DFT results

tetragonal SRO in No. 140, Sr-site In, 1 out of 8 by DFT-r2SCAN -> electronic DOS in a window of about ±0.4 eV centered on the Fermi energy 0.327 states/eV per atom, spin polarization P close to the Fermi level -83.92 %, total magnetization of the cell 15.01 μB, largest local spin magnetic moment μ_spin 1.040 μB
monoclinic Ca3Zn2Ga9 in No. 12, Ga-site In (12-fold site), 1 out of 18 by DFT-HSE06 -> electronic DOS in a window of about ±0.4 eV centered on the Fermi energy 0.284 states/eV per atom
orthorhombic Hf3Zr6N in No. 36, N-site C, 1 out of 4 by DFT-HSE06 -> electronic DOS in a window of about ±0.4 eV centered on the Fermi energy 0.537 states/eV per atom
Pd6Sn2Te in P-62m, neutral Pd vacancy (12-fold site), 27-atom cell by r²SCAN+SOC -> electronic DOS in a window of about ±0.4 eV centered on the Fermi energy 0.371 states/eV per atom